lanthanum nickel rhodium germanide (La3Ni2Rh2Ge4) [Immm]
functional: r2SCAN
ρ: 7.80 g/cm³

C15 Mn2U
functional: r2SCAN
elastic modulus c11: 155 GPa
elastic modulus c12: 24.4 GPa
elastic modulus c44: 66.2 GPa

B2 OsTi
functional: r2SCAN
unscreened Drude plasma energy: 4.21 eV
lowest plasmon energy: 12.32 eV
solar-weighted absorptance of an optically thick sample: 46 %
VLT (10 nm film): 8 %
mean ε2 over 800–2500 nm (interband only, no Drude term): 5.7

silver tantalum fluoride (AgTa2F11) [Ibam]
functional: r2SCAN
Ag 4d electron count per atom (filled states): 9.9
centre of gravity of the occupied Ag 4d states with respect to the top of the valence band: -0.29 eV
Ta 5d electron count per atom (filled states): 2.0
centre of gravity of the occupied Ta 5d states with respect to the top of the valence band: -6.28 eV
F 2p electron count per atom (filled states): 5.5
centre of gravity of the occupied F 2p states with respect to the top of the valence band: -4.62 eV